Simulation summary

rev-vdW-DF2 gives the band of the bend of NH bonded to two Si (mixed with the antisymmetric Si-N stretch of NH bonded to two Si; the 2nd highest in wavenumber of 3 such; one mode per cell) at the reacting site after the step N-H* + HfI4 → N-HfI3* + HI on β-Si₃N₄(0001) covered with NH₂ (6.0 nm⁻²) and NH (6.0 nm⁻²) (1.5 nm² per periodic cell) (remark: not checked against measurements; the product may have lower forms) an infrared intensity (per cell, field normal to the surface) of 19 km/mol. rev-vdW-DF2//r2SCAN+rVV10 gives the reaction O-H* + O-Hf(C5H5)(NMe2)2* → (O)2Hf(C5H5)(NMe2)* + HNMe2 (later ligand exchange; following O-H* + HfCp(NMe2)3 → O-Hf(C5H5)(NMe2)2* + HNMe2; the grafted Hf is bonded to one O of the surface) on amorphous Ta2O5 with 4.7 OH per nm² (1.27 nm² cell) (remark: not checked against measurements; one patch of a glass that a learned potential made; the starting surface has a lower form) a reaction energy (to the separated products) of 0.25 eV, a reaction energy (to the separated products, at the best site found) of -0.04 eV, a reaction energy (to the adsorbed products, before desorption) of -0.73 eV and a desorption energy of the gaseous product of 0.98 eV. r2SCAN predicts that Mg on Ta's site in TaN (P-6m2) has a Bader charge of Mg of 1.69 e, a magnetic moment of Mg of 0.03 μB, a relaxation volume of -0.5 Å³, a shortest Mg-N distance of 2.27 Å and a shortest Mg-Ta distance of 2.86 Å. PBEsol gives diffusion of the pair of substitutional S and a vacancy on Rh sites along the Σ5 (310)[001] symmetric tilt grain boundary in CsCl-type RhAl (remark: not checked against measurements; a path might leave an antisite behind) a migration barrier (along [1-30]) of 4.89 eV, a migration barrier in the easiest direction minus the bulk's of -1.47 eV and a migration barrier in the easiest direction minus the bulk's, plus the segregation energy of -3.85 eV. r2SCAN predicts that an isolated [001] wire in vacuum, 0.64 nm in diameter, of dinickel silicide (Pnma) (21 atoms/cell, cell formula Ni₁₄Si₇) (remark: magnetic here, unlike the bulk, perhaps spuriously; functionals differ widely on its moments; another spin state competes; another spin state is nearly tied, and may conduct very differently) has a largest atomic magnetic moment of 0.21 μB, a lowest atomic magnetic moment (negative if opposed to the largest) of -0.16 μB and a net sum of the atomic magnetic moments (per 21-atom cell) of 0.24 μB. r2SCAN+rVV10//rev-vdW-DF2 predicts that the reaction cyclo[CH(CH3)CH2CH2CH2CH2]* → cyclo[C(CH3)CH2CH2CH2CH2]* + H* on Hf/N-terminated HfN(100) (remark: not checked against measurements) has a reaction energy (each species adsorbed separately) of -0.52 eV. collision theory for hard spheres 5 Å across predicts that the gas-phase oxidative addition Rh(Me-amd)(CO) + HI → RhH(Me-amd)I(CO) (Me-amd: N,N'-dimethylacetamidinate) (remark: not checked against measurements; no saddle was found, and the real rate may be far lower; may be far slower at low pressure) has a log10 of an upper bound on the rate constant in cm³ molecule⁻¹ s⁻¹ (100 °C, high-pressure limit) of -9.6, a log10 of an upper bound on the rate constant in cm³ molecule⁻¹ s⁻¹ (200 °C, high-pressure limit) of -9.6, a log10 of an upper bound on the rate constant in cm³ molecule⁻¹ s⁻¹ (300 °C, high-pressure limit) of -9.5 and a log10 of an upper bound on the rate constant in cm³ molecule⁻¹ s⁻¹ (400 °C, high-pressure limit) of -9.5. r2SCAN with semicore states gives an In atom (bonded to 6 O at 2.09 to 2.35 Å) in amorphous indium-zinc oxide (5:1 In:Zn) (pristine, quenched model 7) (remark: such values missed their lab check, which had only other elements; a learned potential made the glass) a quadrupole coupling C_Q of ¹¹⁵In of -182 MHz. RPBE on r2SCAN geometries gives Ni_Mo in Mo₃Al (Pm3̄n) (remark: not checked against measurements) a solution energy (against bulk Ni and bulk Mo) of 1.04 eV. PBEsol gives the band of the C-C stretch of CH bonded to two C (mixed with the bend of CH bonded to Al and two C; bend of CH bonded to two C and Ru; the 4th highest in wavenumber of 4 such; one mode per cell) at the reacting site after the step RuCp2 → Ru(C5H5)* + C5H5* on clean (111) surface of aluminum (1.1 nm² per periodic cell) (remark: the product may have lower forms) a mean length of the stretching bonds of 1.421 Å. HSE06 gives the Nb_Sn–Zn_Sn complex in rutile tin(IV) oxide (P4₂/mnm) (charge +1, spin 1, about C1 symmetry, nucleus: O with 2 Sn at 2.15 to 2.17 Å and 1 Zn at 2.32 Å, with the most spin) a net p spin on the atom (in its PAW sphere) of 0.734 electrons. r2SCAN+rVV10 gives HfO₂:Gd (Pca2₁, 12.5% cation-site substitution, 3.12% of O sites vacant for charge balance) (polar-phase (111) in-plane lattice, ε∥ = 0%, this phase in its lowest-energy epitaxial orientation, single quasirandom Hf₂₈Gd₄O₆₂ supercell) (remark: not checked against measurements) a shortest edge of the pseudocubic cell of 5.074 Å, a middle edge of the pseudocubic cell of 5.125 Å and a longest edge of the pseudocubic cell of 5.250 Å. RPBE on r2SCAN geometries gives vacancy-mediated migration of iron in molybdenum monocarbide (P6̄m2) (C sublattice, paired with V_C, rich limits at the elemental references or the onset of spontaneous vacancy formation, other compounds not considered) (remark: the same calculation in r2SCAN missed its lab check; a lower path may be missing; diffusion in real samples may be far faster) an activation energy of diffusion with equilibrium vacancies (Mo-rich) of 3.61 eV and an activation energy of diffusion with equilibrium vacancies (C-rich) of 3.98 eV. PBEsol on r2SCAN geometries gives Re in solid solution in scandium trialuminide (Pm3̄m) (element-rich limits at μi = μi(pure element) or where a vacancy formation energy reaches zero, other compounds neglected) (remark: the same calculation in r2SCAN missed its lab check) an equilibrium activation energy of diffusion by Al vacancies, from its most stable site (Al-rich) of 3.90 eV and an equilibrium activation energy of diffusion by Al vacancies, from its most stable site (Sc-rich) of 3.27 eV. r2SCAN predicts that the Li_Ga–Si_Ga complex in monoclinic gallia (most favourable atomic arrangement for each defect charge) (remark: the supercell may bias an open shell's anisotropy; not checked against measurements) has a lowest principal value of the elastic dipole (positive if it expands the crystal) (charge +1, Fermi level at the valence band top) of -7.6 eV, a middle principal value of the elastic dipole (positive if it expands the crystal) (charge +1, Fermi level at the valence band top) of -2.8 eV and a highest principal value of the elastic dipole (positive if it expands the crystal) (charge +1, Fermi level at the valence band top) of -0.9 eV. HSE06 predicts that the C_Si–Ge_Si complex in alpha-quartz silicon(IV) oxide (P3₂21) (most favourable atomic arrangement for each defect charge) (remark: the supercell may bias an open shell's anisotropy; not checked against measurements) has a lowest principal value of the elastic dipole (positive if it expands the crystal) (charge +1, Fermi level at the valence band top) of -6.5 eV, a middle principal value of the elastic dipole (positive if it expands the crystal) (charge +1, Fermi level at the valence band top) of -5.4 eV and a highest principal value of the elastic dipole (positive if it expands the crystal) (charge +1, Fermi level at the valence band top) of 2.5 eV.